First-principles data

V2MoIn [P4/mmm, tetragonal] by r²SCAN -> net magnetic moment μ 0.00 μB/atom
Ba2Np3Se8 [C2/m, monoclinic] by r2SCAN+rVV10 -> net magnetic moment μ 0.00 μB/atom
Rb2K2RuO4 [C2/m, monoclinic] by r²SCAN -> net magnetic moment μ 0.00 μB/atom
Ce3Sn7 [Cmmm] by r²SCAN -> net magnetic moment μ 0.00 μB/atom